Calculated properties

* transition state in the aqueous cleavage of the Si-O bond of Si(CH3)3-OSiH3 (a cluster model of a low-k organosilicate) by water (helped by NH4⁺), 3 further explicit waters, etchant at 1 mol/L, direct path with no adduct; at this point: Si-O forms, Si-O breaks and H transfer: B3LYP-D4/C-PCM interatomic distance r(Si-O) for the bond to the departing group 2.265 Å, imaginary-mode frequency νi (magnitude) 93 cm⁻¹, length of the forming Si–O bond 1.880 Å, entering group–reaction centre–leaving group angle 176 degrees